DFT results

According to r2SCAN+D4, a two-dimensional crystal of CaPS₃ (No. 148) (4 layers thick) has an electron affinity of 3.95 eV. At the DFT-LDA level, CuPt-ordered In₂PAs(11-20) surface (film thickness 8.5 Å) shows an electron affinity of 4.30 eV. At the r2SCAN meta-GGA level, TiSiC₂(100) surface (No. 115) (film thickness 11.1 Å) shows an electron affinity of 3.84 eV. At the HSEsol level, the (110) surface of Mn2Ag2AlS6 (C2/m) (9.7 Å film) (remark: doubtful) shows an electron affinity of 5.55 eV. According to MS-B86bl, the (100) surface of Hg3Zn2Te5 (Imm2) (8.9 Å film) has an electron affinity of 3.90 eV. According to r2SCAN+rVV10+SOC, barium titanium oxide(001) surface (No. 11) (film thickness 12.6 Å) has an electron affinity of 1.23 eV. In the lab, BaTiO3 (phase not stated) shows an electron affinity of 3.82 eV (conduction band minimum relative to vacuum). At the HSE06 hybrid DFT level, a slab model of the (100) surface of K₂CaBr₄ (≈12-Å-thick layer, indices in the ordered crystal's lattice basis) shows an electron affinity of 1.51 eV. At the r2SCAN meta-GGA level, Sn₅SSe₄(100) surface (No. 139) (film thickness 8.4 Å) shows an electron affinity of 3.77 eV. According to HSE06 hybrid DFT, Cd₃Zn₂S₅(100) surface (No. 5) (film thickness 4.5 Å) has an electron affinity of 3.76 eV. At the BEEF-vdW level, InAlTe₂(11-20) surface (No. 160) (film thickness 10.1 Å) shows an electron affinity of 4.53 eV. According to DFT-LDA, neutral V_O in a sheet of CaOCl (24 atoms per supercell) has an electron affinity of 4.75 eV. At the DFT-LDA level, PbSnSTe(010) surface (No. 8) (film thickness 4.3 Å) shows an electron affinity of 3.57 eV.